1. ScPdP (P6̄2m, #189), (101̄0) facet, 17.0 Å thick film: HSE06 (remark: doubtful: it includes the strain energy of another functional's geometry) E_surf 1.77 J/m2
2. BaLaZn2Si2 (P-3m1), Ga substituting for Zn, 1 in 8: HSE06 DOS near EF (about ±0.4 eV) 0.402 states/eV per atom
3. Mg₂Y₂Cu (Ibam, #72), (100) facet, 6.4 Å thick film: r2SCAN DOS near EF (about ±0.2 eV) 0.768 states/eV per atom
4. Y₃Sb₂Te, (101̄0) thin film, thickness ≈ 11 Å, indexed as {211} in the underlying cubic cell, Sc substituted for the outermost Y: HISS DOS near EF (about ±0.2 eV) 0.483 states/eV per atom
5. Rb₂KTlI₄ (P2/m, #10), neutral Tlᵢ, 32-atom supercell: DD-RSH-CAM calculated largest spacing between adjacent energy levels near the Fermi level 2.097 eV, calculated E_gap (HOMO-LUMO) 1.909 eV, M_tot per cell 1 μB, largest atomic spin magnetic moment 0.201 μB
6. Cu₁₄ZnIn (P4/mmm, #123), neutral V(Cu) (site 4 of 5), 32-atom cell, chemical potentials of the pure elements: r²SCAN-L (remark: doubtful: it includes the strain energy of another functional's geometry) E_f 1.06 eV
7. Pb₂FeTaO₆ (lead iron tantalate) (Amm2, #38), neutral V(Pb), 30-atom cell, chemical potentials of the pure elements: r2SCAN (remark: not the ground state) E_f 3.22 eV
8. RbIF, (101) thin film, ~8 Å thick, indexed on the ordered crystal's axes, outermost Rb replaced by Na: r2SCAN EA 3.48 eV
9. BeZnS2 (I-42d), neutral Zn vacancy, 32-atom cell: PBEsol (remark: doubtful: the moment doesn't fit the electron count, so bands are partly filled on this k-mesh) M_tot per cell 1.183 μB, largest atomic spin magnetic moment 0.172 μB
10. CsCdN₃O₆ (R3, #146), neutral Nᵢ, 33-atom supercell: SCAN+rVV10 M_tot per cell 1 μB, largest atomic spin magnetic moment 0.265 μB
11. ordered YAs₀.₇₅Sb₀.₂₅ (Cmmm, #65): r2SCAN calculated band-gap energy 0.00 eV
12. SrCa₂Cu₉ (C2/m, #12): r²SCAN+D3(BJ) cell volume per atom 15.9 Å³/atom